First-principles data

formula, space group, theory, result
Fr2LiPS4, "Fddd, orthorhombic", r²SCAN+rVV10 shifted to the HSE06 gap, zero-frequency electronic refractive index 1.94; high-frequency dielectric constant 3.75; n(589 nm) 1.99; optical birefringence (λ → ∞) 0.028; refractive-index anisotropy at 589 nm 0.031; Abbe number 26
F6PbRb2Zn, "Fm-3m, cubic", r²SCAN shifted to the HSE06 gap+SOC, zero-frequency electronic refractive index 1.61; high-frequency dielectric constant 2.58; n(589 nm) 1.63; Abbe number 38; direct absorption edge (α = 1 μm⁻¹) 5.51 eV; calculated offset of the absorption onset above the band gap 0.43 eV
NiO4W, "P2/c, monoclinic", r²SCAN+U shifted to the HSE06 gap, zero-frequency electronic refractive index 2.28; high-frequency dielectric constant 5.19; n(589 nm) 2.36; optical birefringence (λ → ∞) 0.123; refractive-index anisotropy at 589 nm 0.139; Abbe number 21
Ba2N2Ni, "I4/mmm, tetragonal", r²SCAN shifted to the HSE06 gap, zero-frequency electronic refractive index 2.59; high-frequency dielectric constant 6.69; n(589 nm) 3.20; optical birefringence (λ → ∞) 0.390; refractive-index anisotropy at 589 nm 0.376; direct absorption edge (α = 1 μm⁻¹) 2.07 eV